DFT results

Within r2SCAN+rVV10, the Au₂S₂Te(001) surface (space group C2/m) (remark: perhaps lowered by a distortion) is found to have a surface energy γ of 0.35 J/m^2.

Within r2SCAN meta-GGA, CaTlY (space group P6₃/mmc) is found to have a theoretical density of 6.37 g/cm3, an energy above the convex hull of competing phases of -4 meV per atom, an E_coh of 3.21 eV per atom and a density of states at the Fermi level of 0.12 per eV per atom.

CuSe₃TlZr (space group Cmcm) was studied in HSE06 hybrid DFT, where its calculated band-gap energy equals 1.05 eV.

BeCdSe₂ (space group I-42d) (temperature: 300) was studied in r2SCAN+rVV10, where its max. principal κ_L (300 K, BTE, r2SCAN) equals 7.78 W/m-K, its mean κ_lat at room temperature with no phonon–isotope scattering (r2SCAN phonon BTE) equals 7.50 W/m-K, its fractional four-phonon contribution to the inverse lifetime of heat-carrying phonons at room temperature from Boltzmann transport theory at the r2SCAN level equals 12.3 %, its r2SCAN BTE mean free path Λ_50 at 50% thermal conductivity accumulation at room temperature equals 157.4 nm, its phononic thermal conductivity κ_ph parallel to the crystallographic a axis at room temperature from the BTE at the r2SCAN level equals 7.78 W/m-K and its b-axis κ_l at room temperature obtained by solving the BTE with the r²SCAN functional equals 7.78 W/m-K.

Within r2SCAN meta-GGA, the Ho₂O₇Sn₂(211) surface (space group Fd-3m) (remark: may be polar) is found to have a surface energy γ of 1.99 J/m^2.

GeP₄SnZn₂ (space group I-4) was studied in r2SCAN meta-GGA, where its magnetic moment equals 0.00 μB per atom.

In3SbSe6 (space group C2/m) was studied in HSE06 with spin-orbit coupling where it matters, at 300 K, where its n-type DOS effective mass m_d* at the HSE06 level equals 0.64 m0.

LiOH·H₂O (space group C2/m) was studied in r2SCAN meta-GGA, where its G equals 16.7 GPa and its modulus of elasticity in tension equals 43.7 GPa.

Within G0W0 from r2SCAN, L12 NbRu₃ is found to have an inelastic lifetime τ of 2 eV electrons in the G0W0 approximation of 9.4 fs, a G0W0 electron inelastic mean free path at 2 eV of 3.38 nm, a G0W0 electron inelastic mean free path at 5 eV of 1.4 nm, a hot-hole lifetime at 2 eV (G0W0) of 4.0 fs and a hole IMFP at 2 eV (G0W0) of 1.8 nm.

Within HSE06 hybrid DFT, SSe₃Zn₄ (space group P-43m) is found to have a calculated direct gap E_g^dir of 2.51 eV, a bandgap calculated with spin–orbit coupling (SOC) of 2.39 eV, a theoretical density of 4.93 g/cm3 and an energy above the convex hull of competing phases of 8 meV per atom.

Within r2SCAN+U, the (310) surface of Ni2GeO4 (space group Fd-3m) is found to have a surface energy γ of 1.95 J/m^2.

the Ba₂CuO₆U(001) surface (space group I4/m) was studied in r2SCAN meta-GGA, where its surface energy γ equals 0.83 J/m^2.

Within r2SCAN meta-GGA, Ce₂FeO₅ (space group Pnma) is found to have a magnetic moment of 0.00 μB per atom.

Within HSE06+D3, InAl2N3 (space group Cmc21) is found to have a magnetic moment of 0.00 μB per atom.

Within r2SCAN meta-GGA, Fe₅Ir (space group Cmmm) is found to have a magnetic moment of 2.44 μB per atom.

Zn2AlO2N (space group Cmc21) was studied in r2SCAN meta-GGA, where its bulk modulus B equals 164 GPa.

HfPbS₃ (space group Pnma) (temperature: 300, carriers: holes, doping: 19) was studied in AMSET, without screening, in r2SCAN with spin-orbit coupling, where its hole mobility at room temperature (AMSET) equals 14 cm²/Vs, its Seebeck coefficient calculated with AMSET at room temperature and a hole concentration of 10¹⁹ cm⁻³ equals 309 uV/K and its peak thermoelectric power factor (PF) for holes calculated with AMSET at room temperature equals 4.0 μW/(cm K²).

Within r2SCAN meta-GGA, the (116) surface of HfTiSb (space group I4/mmm) is found to have a work function of 3.82 eV.

NbPd₂Te₃ (space group P2₁/m) was studied in r2SCAN+rVV10, where its magnetic moment equals 0.00 μB per atom.

the Nb₄Ta₄Ti(101) surface (space group I4/mmm) was studied in r2SCAN meta-GGA, where its surface energy γ equals 2.46 J/m^2.

Within HSE06+D3, BrI₂La (space group Cmc2₁) is found to have a volume per atom of 34.3 Å³/atom.

Within HSE06 hybrid DFT, O₆Sc₂W (space group P4₂/mnm) (temperature: 300) is found to have a lattice thermal conductivity along the most conductive direction at room temperature from the Boltzmann transport equation with HSE06 of 10.06 W/m-K, an average isotopically pure lattice thermal conductivity at room temperature (BTE, HSE06) of 9.86 W/m-K, a fraction of the scattering of heat-carrying phonons arising from four-phonon (4ph) processes in an HSE06 Boltzmann transport calculation at room temperature of 6.5 %, a phonon mean free path at 50% cumulative lattice thermal conductivity at room temperature (BTE, HSE06) of 54.0 nm, an a-axis lattice thermal conductivity at room temperature (BTE, HSE06) of 10.06 W/m-K and a κ_L along b at room temperature (BTE, HSE06) of 10.06 W/m-K.

The (100) surface of La2ZnPdO6 (space group P21/c) was studied in r2SCAN meta-GGA, where its surface energy γ equals 1.41 J/m^2.

Within r2SCAN meta-GGA, InMg₂N₄P (space group Pmn2₁) is found to have a volume per atom of 11.9 Å³/atom.